Simulation summary

| compound | symmetry | case | method | remark | result |
|---|---|---|---|---|---|
| ReOF4 | C2/c | - | HISS | - | highest spin moment of any atom 0.477 Bohr magnetons |
| Au2Ti2C | R-3m | - | hybrid DFT (HSE06) | - | calculated band gap E_g 0.00 eV |
| NiGeO2 | P4/nmm | - | DFT (LDA) | - | heat of formation -1.06 eV atom⁻¹ |
| molybdenum monoboride (MoB) | I4_1/amd | ε_[001] = -4.5%, uniaxial | optB88-vdW | - | DOS within ~0.2 eV of E_F 0.337 states/eV per atom |
| Ni2Co2RuSi10 | R3m | at 6 gigapascals | PET-OMat-S (machine-learned potential) | - | volume 13.0 Å³ per atom |
| GaPdRhTi | F-43m | in the unit cell of MnRhPdGa | PBEsol+SOC | - | DOS within ~0.2 eV of E_F 0.860 states/eV per atom |
| Fe3Pt4Co | I4/mmm | - | PET-OMat-S (machine-learned potential) | not the ground state | bulk modulus 172 GPa |
| α′-InAg3 | Pm-3m | ε_[110] = +2.4%, uniaxial | DFT (PBEsol) | - | calculated band gap E_g 0.00 eV |
| W2S2SeTe | P3m1 | -3% biaxial strain in the (0001) plane, other dimensions held | rev-vdW-DF2 | - | E(ε) − E(0) 30.02 meV per atom; direction-averaged in-plane stress σ_ip (positive for tension) -8.331 GPa |
| LuTlTe2 | P6_3/mmc | - | hybrid DFT (HSE06) | - | C33 59.84 GPa; C44 20.32 GPa; Poisson's ratio ν_H in the Hill approximation 0.253; longitudinal wave velocity of the polycrystalline aggregate 2.751 km/s; transverse elastic wave velocity in the polycrystal 1.582 km/s; Debye characteristic temperature from elastic data 161.3 K |
| WNb5C3N3 | P3m1 | - | DFT (r2SCAN) | - | DOS within ~0.4 eV of E_F 0.362 states/eV per atom |
| Nb3MoN3 | Immm | - | SevenNet-l3i5 (machine-learned potential) | - | lowest zone-center optical phonon frequency (negative if imaginary) -108.5 cm⁻¹ |
| SnPt2Y | P6_3/mmc | ε_[1-100] = +3%, uniaxial | DFT (r2SCAN) | - | lattice parameter a 4.616 Å; cell length c 9.038 Å; theoretical density 12.17 g/cm3; mean nearest-neighbour distance 2.801 Å; minimum distance from Y to its nearest neighbors 2.992 Å; longest Y–X distance (X = first-shell neighbor) 3.062 Å |
| BiSc2NaO6 | R3 | - | DFT (PBEsol) | - | bulk modulus 122 GPa |
| InNi2La | Amm2 | - | SevenNet-l3i5 (machine-learned potential) | without LO-TO splitting | highest Γ-point phonon frequency 201 cm⁻¹ |
| Zn2SSe | P3m1 | - | DFT (PBEsol) | - | Debye characteristic temperature from elastic data 305.0 K |
| AuUCsTe3 | Cmcm | - | DFT (PBEsol) | - | DOS within ~0.4 eV of E_F 1.059 states/eV per atom; near-E_F spin polarization 98.96 %; highest spin moment of any atom 2.037 Bohr magnetons |
| Co4Ir | I4/m | - | DFT (PBEsol) | - | net magnetization 1.01 μB per atom |
| Sn2ZnNi9 | P4/mmm | - | MS1 | - | net magnetization 0.21 μB per atom |
| TlKCl2 | R-3m | - | SevenNet-0 (machine-learned potential) | - | heat of formation -1.57 eV atom⁻¹ |
| L12-ordered CuAu3 | - | - | EAM (force field) | - | shear modulus (VRH average) 30.15 GPa; Young's modulus (Voigt–Reuss–Hill average) 86.23 GPa; C11 223.3 GPa; C12 195.2 GPa; C44 50.06 GPa; Poisson's ratio ν_H in the Hill approximation 0.430 |
| ZnCd5Se3Te3 | Pm | - | SevenNet-0 (machine-learned potential) | without LO-TO splitting | highest Γ-point phonon frequency 170 cm⁻¹ |
| InCuAg | P-6m2 | at 9 gigapascals | DFT (PBEsol) | - | volume 15.5 Å³ per atom |
| SnPb4S4Te | R3m | - | DFT (LDA) | doubtful: the gap is so narrow that the bands may be crossed or inverted | calculated band gap E_g 0.12 eV |